First-principles data

We ran CCSD(T)//ωB97X-D3(BJ) on dissociative electron capture by gaseous BH2(CF3) to form the BH2⁻ anion and neutral CF3 (remark: not checked against measurements; a ground state's spin is unsure) and found that its thermochemical threshold energy at 0 K is 4.16 eV. When the gas-phase dissociative ionization e⁻ + Hf(MeCp)Me → Hf(MeCp)⁺ + CH3 + 2 e⁻ is calculated with PBE0-D3(BJ)//ωB97X-D3(BJ) (remark: not checked against measurements; a ground state's spin is unsure), the thermochemical threshold energy at 0 K is 8.85 eV.